First-principles data

formula	case	method	remark	result
α-cristobalite SiO2(101) with 4.9 Q³ silanols/nm²	surface O atom (bonded to H and Si, and to Al of the adsorbate; 0.1 Å below the adsorbate-free surface's top heavy atom) beside the adsorbed product of the step O-H* + AlMe2(OiPr) → O-AlMe(OiPr)* + CH4, coverage = 0.61/nm2	PBEsol ΔSCF on r2SCAN+rVV10 geometries	its lab check passed, but had no case like this; the product may have lower forms	core-level O 1s binding energy (from the vacuum level of the adsorbate-free surface, calibrated to one measured line) 539.86 eV; core-level O 1s binding-energy shift (relative to the substrate's own line) 1.92 eV
monoclinic HfO2(010) between TiN(001) electrodes with 7.5 more O per nm²	O atom (bonded to 1 Ti at 1.93 Å and 2 Hf at 2.04 to 2.08 Å; 2.1 Å into the monoclinic HfO2(010) from the electrode's outer plane) in a stack	PBEsol ΔSCF on r2SCAN geometries	atoms' shifts narrowly missed their lab check; one small model of the interface; the oxide's binding energies are probably too high	core-level O 1s binding energy (from the Fermi level, calibrated to one measured line) 530.07 eV